r2SCAN gives sulfur substituting for cobalt at the coincidence interface of B20-structure CoSi(001) with body-centered cubic tantalum (110) (substituting for Co 0.5 Å from the interface plane, one solute atom per 1.15 nm², matched at 6:15 surface cells, rotated by 1°, Ta strained by 2.7% and -3.2%) (remark: not checked against measurements; an idealized interface, with no sites tried inside the Ta; r2SCAN probably overstates its magnetism; a lower, rearranged form isn't counted; the host has moments that may be an artifact; the interface was relaxed in a higher electronic state; the solute relaxes over 1 Å off that site) a ΔE_seg from a substitutional site in bulk CoSi (negative = attractive) of -4.01 eV.
DD-RSH-CAM gives an arsenic-for-zinc substitution in cubic Zn4SeS3 (space group P-43m) (an ordered alloy) a most positive stable charge of 3 e.
r2SCAN+rVV10 gives the clean (110) surface of rutile-phase GeO2 following HBr adsorption to a coverage of 1.9 molecules/nm² (1.07 nm² cell) (remark: sensitive to the slab's thickness) a mean atoms-in-molecules (AIM) charge by Bader partitioning for added Br with Ge coordination number 1 of -0.50 e and an average Br–Ge distance for added Br with 1 bonded Ge neighbours of 2.409 Å.
PBEsol gives the I adatom on the (0001) surface of hexagonal Ru (space group P63/mmc) (unreconstructed, with the B step (close-packed, with a triangular microfacet), on the vicinal (01-19) surface with terraces 10.5 Å wide on average, between A and B steps in turn, one I per 8.1 Å of step, with I in the terrace's middle, in an fcc hollow, bonded to 3 Ru of the terrace) (remark: converged only to about 0.04 eV) a work-function shift Δφ with respect to the clean surface of -0.19 eV.
optB88-vdW//rev-vdW-DF2 gives CH2N* → CH2* + N*, Al/Cu-terminated θ-CuAl2(101) (remark: the same calculation in rev-vdW-DF2 missed its lab check) an activation energy from the adsorbed reactant of 1.30 eV.
r2SCAN gives an O atom (bonded to 1 In and 3 Zn; 3.47 Å from the defect) at an O vacancy holding one H (charge +1; as H on metal; the missing O was bonded to 1 Ga and 3 Zn; nearest metals Zn at 1.7 Å, Zn at 2.1 Å, Ga at 2.7 Å, Zn at 2.7 Å and Ga at 3.5 Å) in a-InGaZnO (In:Ga:Zn = 1:3:6) (remark: such values missed their lab check; a learned potential made the glass) a ¹⁷O QCC (C_Q) of -0.86 MHz and an EFG asymmetry parameter η of 0.67.
ωB97X-D3(BJ) predicts that the vapor-phase conversion of Ru(CO)4 into RuH(SH)(CO)4 via H2S oxidative addition has a Ru Hirshfeld charge (product) of 0.23 e.
r2SCAN+rVV10 gives the reaction Y* + PMe3(g) → Y(PMe3)* at a top Y atom (originally bonded to 3 O and 3 F) on fluorinated bixbyite Y2O3(111) with 3.1 F/nm² (1.94 nm² cell) (remark: not checked against measurements; a state may be metastable) a reaction energy of ligand uptake of -0.74 eV.
ωB97X-D3(BJ) gives an intermediate of the gas-phase protolysis SiHCl(NH2)2 + NH3 → SiH(NH2)3 + HCl (singlet, whose only reacting bonds are the old H-N and the new Si-N) an entropy relative to the separated reactants at 298 K and 1 bar of -156.1 J/(mol K) and a Hirshfeld fragment charge (first reactant) of -0.30 e.
HSE06 on r2SCAN geometries gives an H atom (neighbours Ga at 1.54 Å (which has 3 O); nearest O at 2.27 and 2.75 Å) at an O vacancy holding one H (charge 0; as H on metal; the missing O was bonded to 2 In and 1 Ga; nearest metals In at 2.0 Å, Ga at 2.2 Å, Ga at 2.9 Å, In at 3.3 Å and In at 3.6 Å) in non-crystalline In-Ga oxide of metal composition In:Ga = 3:1 (remark: a learned potential made the glass; it may ionize in a larger cell; this form is never the stable one in HSE06) a s contribution to the local spin moment in the PAW sphere of 0.008 electrons.
r2SCAN ΔSCF on r2SCAN+rVV10 geometries gives a surface Ga atom (bonded to 3 O, and to O of the adsorbate; 0.1 Å below the adsorbate-free surface's top heavy atom; Ga-O 1.76 to 1.87 Å, Ga-adsorbate O 1.94 Å) beside reacted HCOOH (split into CHO2 (on Ga) and H (on O)) on pristine (010) facet of β-phase Ga2O3 (coverage 0.73 per nm²) (remark: its lab check passed, but had no case like this; the surface is metastable, as it has a lower form; other products may be lower) a Ga 2p3/2 CLS relative to the substrate component of -0.07 eV, an initial-state contribution to the substrate-referenced gallium 2p3/2 binding-energy shift of -0.18 eV and a relaxation contribution to the Ga 2p3/2 chemical shift with respect to the substrate peak of 0.11 eV.
PBEsol on HSE06 geometries gives Li on Al's site next to Sc on Al's site in wurtzite AlN (space group P63mc) (charge 0, spin 1, about Cs symmetry, nucleus: N with 3 Al at 1.88 to 1.91 Å and 1 Li at 2.16 Å, with the most spin, mean of 2 alike) a ¹⁴N Fermi contact hyperfine constant of 6.48 MHz, an axial part b of the ¹⁴N hyperfine interaction (A∥ = a_iso + 2b) of 12.7 MHz, a quadrupolar coupling constant CQ for nitrogen-14 of 3.85 MHz and a spin-up minus spin-down electron count in the atom's Voronoi cell of 0.557 electrons.